According to DFT-r2SCAN, HfZr4N5 (#87) has a magnetic moment per atom of 0.00 Bohr magnetons per atom.
At the r2SCANh level, ZrSn(BO3)2 (R-3) shows a magnetic moment per atom of 0.00 Bohr magnetons per atom.
At the r2SCAN+U level, CrTiN2 (R-3m) shows a magnetic moment per atom of 0.51 Bohr magnetons per atom.
According to DFT-r2SCAN, Hf3TaC4 (#166) has a magnetic moment per atom of 0.00 Bohr magnetons per atom.
According to DFT-r2SCAN, olivine-type CaYGaO4 has a magnetic moment per atom of 0.00 Bohr magnetons per atom.
At the DFT-r2SCAN level, Mg2TeO5 (Cmcm) shows a magnetic moment per atom of 0.00 Bohr magnetons per atom.
According to DFT-r2SCAN, Lu2CoGe6 (#38) has a magnetic moment per atom of 0.00 Bohr magnetons per atom.
At the r2SCAN+rVV10 level, KSnO2 (#2) shows a magnetic moment per atom of 0.00 Bohr magnetons per atom.